* single zirconium adatom at a close-packed step of Cu(100): transition-state theory on RPBE with r²SCAN+rVV10's prefactor (remark: the same calculation in r2SCAN+rVV10 missed its lab check on barriers; the adatom is metastable, as it's lower once it enters or rearranges the surface; the prefactor is assumed, and may be tenfold off) push-out rate per path for descending the step at 25 °C 1.8e+09 s⁻¹, push-out rate per path for descending the step at 100 °C 7.9e+09 s⁻¹, push-out rate per path for descending the step at 250 °C 4.3e+10 s⁻¹, push-out rate per path for descending the step at 400 °C 1.1e+11 s⁻¹
* one Rh adatom at the A step of Ag(111), the step with a square microfacet: transition-state theory on PBEsol with r²SCAN+rVV10's prefactor (remark: the same calculation in r2SCAN+rVV10 missed its lab check on barriers; the adatom is metastable, as it's lower once it enters or rearranges the surface; the prefactor is assumed, and may be tenfold off) push-out rate per path for descending the step at 25 °C 2.9e+10 s⁻¹, push-out rate per path for descending the step at 100 °C 6.3e+10 s⁻¹
* one W adatom at the A step of Rh(111), the step with a square microfacet: transition-state theory on r²SCAN+rVV10 with PBEsol's prefactor (remark: this method missed its lab check on barriers; the adatom is metastable, as it's lower once it enters or rearranges the surface; the slab's magnetism may be an artefact; the prefactor is assumed, and may be tenfold off) push-out rate per path for descending the step at 25 °C 1.4e+09 s⁻¹, push-out rate per path for descending the step at 100 °C 6.4e+09 s⁻¹, push-out rate per path for descending the step at 250 °C 3.7e+10 s⁻¹, push-out rate per path for descending the step at 400 °C 9.6e+10 s⁻¹
* a single Ag adatom at an A step (with a square microfacet) of Pd(111): transition-state theory on RPBE with PBEsol's prefactor (remark: the same calculation in r2SCAN+rVV10 missed its lab check on barriers; the slab's magnetism may be an artefact; the prefactor is assumed, and may be tenfold off) push-out rate per path for descending the step at 25 °C 79 s⁻¹, push-out rate per path for descending the step at 100 °C 9100 s⁻¹, push-out rate per path for descending the step at 250 °C 2e+06 s⁻¹, push-out rate per path for descending the step at 400 °C 4.1e+07 s⁻¹
* a single Pt adatom at an A step (with a square microfacet) of Au(111): transition-state theory on RPBE with r²SCAN+rVV10's prefactor (remark: the same calculation in r2SCAN+rVV10 missed its lab check on barriers; the prefactor is assumed, and may be tenfold off; only a scale, as the barrier is under 3 kT) push-out rate per path for descending the step at 25 °C 1.6e+12 s⁻¹, push-out rate per path for descending the step at 100 °C 1.6e+12 s⁻¹, push-out rate per path for descending the step at 250 °C 1.6e+12 s⁻¹, push-out rate per path for descending the step at 400 °C 1.6e+12 s⁻¹